First-principles data

amorphous oxide with a metal composition of In:Ga:Zn = 1:3:2, O atom (bonded to 1 Ga and 3 Zn; 2.84 Å from the defect) at an O vacancy holding one H (charge +1; as H on metal; the missing O was bonded to 2 Ga and 2 Zn; nearest metals Zn at 1.7 Å, Ga at 1.9 Å, Ga at 2.3 Å, Zn at 2.4 Å and Ga at 3.4 Å)
functional: HSE06 on r2SCAN geometries
remark: such values missed their lab check; a learned potential made the glass
¹⁷O quadrupole coupling constant (C_Q): 3.31 MHz

amorphous In-Ga-Zn oxide (In:Ga:Zn = 1:4:1), O atom (bonded to 2 Ga and 2 Zn; 2.82 Å from the defect) at an O vacancy (charge 0; the missing O was bonded to 2 Ga and 1 Zn; nearest metals Ga at 1.5 Å, Ga at 1.6 Å, Zn at 2.2 Å, Zn at 3.6 Å and Zn at 3.6 Å)
functional: HSE06 on r2SCAN geometries
remark: such values missed their lab check; a learned potential made the glass
¹⁷O quadrupole coupling constant (C_Q): 3.18 MHz

amorphous indium zinc oxide with an atomic In:Zn ratio of 2:1, O atom (bonded to 1 In and 3 Zn; 2.74 Å from the defect) at interstitial H (charge -1; as a hydroxyl; nearest metals Zn at 2.4 Å, In at 2.5 Å, Zn at 2.8 Å, Zn at 2.8 Å and Zn at 2.9 Å)
functional: LAK on r2SCAN geometries
remark: such values missed their lab check; a learned potential made the glass; it may ionize in a larger cell; metals trap two of the electrons, and in HSE06 such forms are almost never as stable as charge +1; includes a lasting rearrangement of the glass
¹⁷O quadrupole coupling constant (C_Q): 2.67 MHz

amorphous indium zinc oxide with an atomic In:Zn ratio of 5:1, O atom (bonded to 4 In at 2.07 to 2.33 Å), no defects, quench #7
functional: r2SCAN with semicore states
remark: such values missed their lab check; a learned potential made the glass
¹⁷O quadrupole coupling constant (C_Q): -3.47 MHz

amorphous indium zinc oxide with an atomic In:Zn ratio of 1:2, O atom (bonded to 2 In and 1 Zn; to 2 In and 2 Zn without the defect; 3.07 Å from the defect) at an O vacancy (charge 0; the missing O was bonded to 2 In and 2 Zn; nearest metals In at 1.5 Å, Zn at 1.9 Å, Zn at 2.4 Å, In at 2.5 Å and Zn at 2.9 Å)
functional: r2SCAN
remark: such values missed their lab check; a learned potential made the glass; includes a lasting rearrangement of the glass
¹⁷O quadrupole coupling constant (C_Q): 3.69 MHz
asymmetry parameter η of the electric field gradient tensor: 0.34

amorphous oxide with a metal composition of In:Ga:Zn = 3:1:1, O atom (bonded to 3 In and 1 Zn; 3.89 Å from the defect) at interstitial H (charge -1; as H on metal; nearest metals Zn at 1.7 Å, In at 1.8 Å, Zn at 2.8 Å, Ga at 3.1 Å and In at 3.2 Å)
functional: LAK on r2SCAN geometries
remark: such values missed their lab check; a learned potential made the glass; usually not the lowest form at this charge
¹⁷O quadrupole coupling constant (C_Q): -2.21 MHz

amorphous gallium zinc oxide with an atomic Ga:Zn ratio of 5:1, O atom (bonded to 3 Ga; 2.99 Å from the defect) (the lower in coupling of 2 such) at interstitial H (charge -1; as H on metal; nearest metals Ga at 1.6 Å, Zn at 1.9 Å, Ga at 3.0 Å, Ga at 3.2 Å and Ga at 3.2 Å)
functional: r2SCAN
remark: such values missed their lab check; a learned potential made the glass; usually not the lowest form at this charge
¹⁷O quadrupole coupling constant (C_Q): 3.73 MHz
asymmetry parameter η of the electric field gradient tensor: 0.61

amorphous indium zinc oxide with an atomic In:Zn ratio of 1:3, O atom (bonded to 1 In and 3 Zn; 3.79 Å from the defect) at two interstitial H from a split H2 (charge 0; as one H on metal and a hydroxyl; the metals nearest to either H are Zn at 1.6 Å, Zn at 2.3 Å, Zn at 2.4 Å, Zn at 2.4 Å and Zn at 2.6 Å)
functional: r2SCAN
remark: such values missed their lab check; a learned potential made the glass
¹⁷O quadrupole coupling constant (C_Q): 0.82 MHz
asymmetry parameter η of the electric field gradient tensor: 0.26

amorphous form of Ga2O3, O atom (bonded to 3 Ga at 1.81 to 1.96 Å), no defects, quench #8
functional: r2SCAN with semicore states
remark: such values missed their lab check; a learned potential made the glass
¹⁷O quadrupole coupling constant (C_Q): 5.83 MHz

amorphous indium gallium oxide with an atomic In:Ga ratio of 1:2, O atom (bonded to 3 Ga; 3.82 Å from the defect) at interstitial H (charge +1; as a hydroxyl; nearest metals Ga at 2.4 Å, Ga at 2.4 Å, Ga at 3.0 Å, Ga at 3.1 Å and In at 3.4 Å)
functional: LAK on r2SCAN geometries
remark: such values missed their lab check; a learned potential made the glass
¹⁷O quadrupole coupling constant (C_Q): 5.71 MHz

amorphous In-Ga-Zn oxide (In:Ga:Zn = 4:1:1), O atom (bonded to 3 In and 1 Zn; 3.29 Å from the defect) at an O vacancy holding one H (charge +1; as H on metal; the missing O was bonded to 3 In; nearest metals In at 2.1 Å, In at 2.2 Å, In at 2.2 Å, In at 3.0 Å and In at 3.5 Å)
functional: LAK on r2SCAN geometries
remark: such values missed their lab check; a learned potential made the glass
¹⁷O quadrupole coupling constant (C_Q): -2.78 MHz

amorphous gallium zinc oxide with an atomic Ga:Zn ratio of 1:1, O atom (bonded to 2 Ga and 1 Zn; to 3 Ga and 1 Zn without the defect; 3.91 Å from the defect) at interstitial H (charge -1; as a hydroxyl; nearest metals Ga at 2.4 Å, Ga at 2.6 Å, Zn at 2.7 Å, Ga at 2.8 Å and Ga at 2.8 Å)
functional: LAK on r2SCAN geometries
remark: such values missed their lab check; a learned potential made the glass; metals trap two of the electrons
¹⁷O quadrupole coupling constant (C_Q): 5.02 MHz